Simulation summary

ScAl3F12 [R-3c] | DFT-r2SCAN | volumetric mass density 3.12 g cm⁻³ | E_compound − E_competing phases 25 meV atom⁻¹ | cohesive energy 5.53 eV atom⁻¹
NaHg₂ [No. 191], compare: elements | DFT-PBEsol | Eg (PBEsol) 0.00 eV; vs expt.: band gap 0 eV (hexagonal, a metal, no gap)
CuNb3O8 [P21/m] | r2SCAN+U+rVV10 | formation energy -2.59 eV atom⁻¹
Lu₅Pd₂Cu [No. 140], H in an interstitial position | DFT-r2SCAN (remark: in a cell of 16 atoms) | single-atom hydrogen binding energy in the host 1.13 eV | volume change on inserting one H atom 1.5 Å³
B₅O₆Cl₃ [No. 167], Be-for-B substitution | derived from HSE06, and from the study of a defect (r2SCAN+rVV10, against HSE06's band edges, with one trapped carrier's self-interaction removed) | impurity acceptor level depth, measured from the closest band edge 2.72 eV
V₆Rh₂₇Cd₁₇Zn₁₂Ge(001) slab [No. 42] | the study of adsorption in HSE06+D4 (starting from r2SCAN's structures) (remark: on one of two sides that nearly tie) | CO adsorption energy (HSE06+D4) -0.28 eV | HSE06+D4 adsorption energy difference ΔE_H* − ΔE_CO* 0.11 eV
Pr₁₂N₇F₂(001) slab [No. 12] | BEEF-vdW, on RPBE's structures | adsorption energy ΔE_N calculated with the BEEF-vdW functional -1.39 eV
β-mercuric chromate | DFT-HSE06 | computed direct band gap 2.73 eV
CsSc₁₆N₁₆ [No. 139] | DFT-r2SCAN | total magnetic moment per atom 0.00 Bohr magnetons per atom
Ge₃I₄Br₂ [No. 12] | r2SCAN+D4 | computed E_gap 2.20 eV
Sr₂Cu₂ZnO₂Te₂ [No. 139] | DFT-r2SCAN | formation energy -1.47 eV atom⁻¹
K₂Mg₂Te₃ [No. 67] | DFT-r2SCAN | total magnetic moment per atom 0.00 Bohr magnetons per atom